| Formula | Symmetry | Case | Method | Volume [Å³ per atom] |
|---|---|---|---|---|
| Mg1 N2 Ti1 | R$\bar{3}$m | under 3 GPa | DFT-PBEsol | 9.5 |
| Mo1 S4 Sn1 | Cm | - | optB88-vdW | 21.5 |